Computed values

## Si-Si bond cleavage in SiH$_{2}$(OH)-SiF$_{3}$ (a cluster model of silicon) by HF in aqueous solution, 3 further explicit waters, etchant at 1 mol/L, associative path
PBE0-D3(BJ)/SMD//B3LYP-D4 results
remark: this method missed its lab check
Gibbs free energy change from the separated reactants to the product complex at 25 °C: -85.9 kJ/mol

## amorphous Ga-Zn oxide (Ga:Zn = 1:1), Ga atom (bonded to 4 O at 1.85 to 1.94 Å), defect-free, quenched sample 1
DFT (r2SCAN) results
remark: such values missed their lab check; a learned potential made the glass
⁷¹Ga quadrupolar coupling constant C_Q: 20.2 MHz
asymmetry parameter η of the electric field gradient tensor: 0.58

## gas-phase dissociation Ru(EtCp)Et(CO)2 → Ru(EtCp)Et(CO) + CO
r2SCAN-D4//ωB97X-D3(BJ) results
remark: not checked against measurements
bond dissociation energy (BDE) at 0 K: 1.77 eV

## amorphous In-Ga-Zn-O (In:Ga:Zn = 3:1:1), Zn atom (neighbours O at 1.95, 1.99 and 2.03 Å; H at 1.63 Å; nearest metal Zn at 2.79 Å; 1.63 Å from the defect) at interstitial H (charge -1; as H on metal; nearest metals Zn at 1.6 Å, Zn at 1.7 Å, In at 2.6 Å, In at 2.7 Å and In at 3.5 Å)
r2SCAN ΔSCF results
remark: not checked against measurements; a learned potential made the glass; usually not the lowest form at this charge; includes a lasting rearrangement of the glass; without the cell's charged background, about 0.2 eV higher per unit of positive charge
ΔBE(Zn 2p) relative to the Zn mean in the defect-free film: -0.18 eV

## amorphous In-Ga oxide (In:Ga = 1:1), O atom (bonded to 4 In; 3.83 Å from the defect) at an O vacancy holding one H (charge -1; as H on metal; the missing O was bonded to 2 In and 1 Ga; nearest metals In at 1.8 Å, In at 2.1 Å, Ga at 2.1 Å, In at 3.7 Å and Ga at 3.7 Å)
DFT (r2SCAN) results
remark: not checked against measurements; a learned potential made the glass; metals trap two of the electrons, and in HSE06 such forms are almost never as stable as charge +1; without the cell's charged background, about 0.2 eV higher per unit of positive charge; with the core hole its sign may differ
O 1s binding energy shift in the initial-state approximation, relative to the O mean in the pristine film: -0.55 eV
initial-state O 1s core-level shift (CLS) from the same atom's binding energy in the pristine structure: -0.16 eV

## a-Al$_{2}$O$_{3}$ with a surface OH coverage of 7.2 per nm², reaction [C2H3O2]* + Mo(cht)(CO)3 → [C2H3O2]Mo(cht)(CO)2* + CO (Mo(cht)(CO)3 = tricarbonyl(cycloheptatriene)molybdenum) at a full inhibitor layer of acetic acid (bound by AcOH + OH* → C2H3O2* + H2O; 5.4 per nm²), 1.11 nm² cell
optB88-vdW//r2SCAN+rVV10 results
remark: not checked against measurements; one patch of a glass that a learned potential made; the reference layer relaxed to a lower form; the slab has a lower form
ΔE$_{rxn}$ (separated reactants → adsorbed products): 0.33 eV
overall energy change of reaction from isolated reactants to isolated products: 0.65 eV

## Ir(111) with a terrace Br coverage of 1.0 nm⁻², etch step *IrBr2 + *Br → IrBr3(g) (the Ir is an adatom, and takes Br from the terrace), 1.02 nm² cell
rev-vdW-DF2//r2SCAN+rVV10 results
remark: not checked against measurements; a higher saddle may lie on the way
activation energy barrier: 0.20 eV

## amorphous-phase Nb$_{2}$O$_{5}$, reaction Nb-O + H2O → Nb-OH + H-O of one molecule with one Nb-O bond, at one 1.86 Å bond picked for a low transition state and for a low product, with the attacked Nb bonded to 5 O, and the leaving O to 2 Nb at an angle of 110° to the bond, before the molecule comes
r2SCAN+rVV10 results
remark: a learned potential made the glass
Bader effective charge of the Nb being attacked: 2.80 e
QTAIM charge of the leaving O atom: -1.09 e